{"compound": "Mo(C₂H₅)F₂* dissociation to Mo(C₂H₅)F* + F* at the (110) surface of molybdenum", "method": "RPBE//rev-vdW-DF2", "remark": "this method puts whole depositions too far uphill", "ΔrE for separately adsorbed species [eV]": -0.25}
{"compound": "reaction CH₃C(O)CHCHCHCH* + O* → CH₃C(O)CHCHCHC* + OH* on the Ru(0001) surface", "method": "RPBE//rev-vdW-DF2", "remark": "not checked against measurements", "ΔrE for separately adsorbed species [eV]": 0.36}